Calculated properties

1. a-SiO2, surface OH number density = 4.1 per nm², etch step (*O)3SiF + HF(g) → (*O)2SiF2 + *OH (HF breaking the Si-O back bond), initial Si site coordination: 1 F at 1.58 Å + 3 O at 1.60/1.61/1.63 Å, A_cell = 1.45 nm²: transition-state theory on ωB97M-V//r²SCAN+rVV10 with a CCSD(T) cluster correction (remark: r2SCAN+rVV10 missed its lab check on barriers; one patch of a glass that a learned potential made; one site of one small amorphous model; the reference surface relaxed to a lower form; the surface is metastable, as it has a lower form) log10 of the rate in s⁻¹ at which a free site reacts over the barrier with the gas at 1 Torr, 25 °C -14.0, log10 of the rate in s⁻¹ at which a free site reacts over the barrier with the gas at 1 Torr, 250 °C -7.0, log10 of the rate in s⁻¹ at which a free site reacts over the barrier with the gas at 1 Torr, 600 °C -3.2, log10 k (k in s⁻¹) at 25 °C, starting from the adsorbed state -10.5, log10 k (k in s⁻¹) at 250 °C, starting from the adsorbed state -0.7, log10 k (k in s⁻¹) at 600 °C, starting from the adsorbed state 4.5